Computed values

Crystal; Space group; System; Method; Remark; Result
tetragonal LiAuBaGe2; I-4m2; -; LDA+SOC; -; density of states within about 0.2 eV of the Fermi energy 0.416 states/eV per atom
cubic IrBa2O6; Fm-3m; -; hybrid DFT (HSE06); without LO-TO splitting; highest optical phonon frequency at Γ 789 1/cm
monoclinic HgCu2GeSeTe3; Cm; -1.2% (001) biaxial strain; DFT (r2SCAN); -; "maximum first-shell Hg–neighbour separation r_max 2.831 Å; out-of-plane strain normal to (001) 1.528 %"
SnTeSe4; C2/m; -; DFT (LDA); doubtful: it relaxed to a cell whose proportions differ from the given one's by over 8%; lowest Γ-point phonon frequency excluding acoustic modes (imaginary reported as negative) 48.55 1/cm